Al5P2As2Bi (R3m) by r2SCAN+D3(BJ)-ATM → atomic volume 23.2 Å^3/atom
ordered Sn₁.₅Ge₀.₅CPb (R3m, #160) by HSE → density of electronic states g(E) within roughly 0.4 eV on either side of the Fermi level 0.290 states/eV per atom
Al₄NPAs₂ (P4̄2m, #111), +1% biaxial strain in the (001) plane by HSE → theoretical Eg 0.69 eV
SnZn₂AuCa (I4mm, #107) by HSE → lowest zone-centre optic mode frequency (negative when imaginary) 55.26 cm⁻¹